Calculated properties

Within r²SCAN, a (110)-oriented Zn4Ag3Pt surface (space group P4/mmm, #123) (6.1 Å thick film) is found to have a work function of 4.49 eV.
a (110)-oriented TiSe surface (space group Pnma, #62) (7.5 Å thick film) was studied in r2SCAN+SOC (remark: doubtful: the gap is so narrow that the bands may be crossed or inverted), where its calculated band gap equals 0.05 eV.
Within TM, a (110)-oriented IrFe4 surface (space group I4/m, #87) (13.7 Å thick film) is found to have a density of states within about 0.2 eV of the Fermi level of 0.949 states/eV per atom, a spin polarisation near the Fermi level of -2.39 % and a largest spin moment on one atom of 2.992 μB.
Ga-site Si (SiGa) in GaAgPt2 (space group P4/mmm, #123) (1-in-8 replacement) was studied in r2SCAN+SOC, where its density of states within about 0.4 eV of the Fermi level equals 0.247 states/eV per atom.
Within HSE06, a (100)-oriented Ba4PBiO surface (space group I4mm, #107) (7.7 Å thick film) (remark: doubtful: it includes the strain energy of another functional's geometry) is found to have a surface energy of 0.57 J/m2.
Within r²SCAN, ordered Hf0.5Ti1.5Mn (space group P4/mmm, #123) is found to have a volume of 15.3 Å³/atom.
Y-site Ba (BaY) in perovskite GaYO3 (space group Pnma, #62) (1-in-8 replacement) was studied in r2SCAN+rVV10, where its calculated widest gap near the Fermi level equals 4.273 eV and its calculated gap between filled and empty levels equals 0.023 eV.
Within EV93, a (11-20)-oriented NiCo2PdGe2 surface (space group P3m1, #156) (8.0 Å thick film) is found to have a work function of 4.17 eV.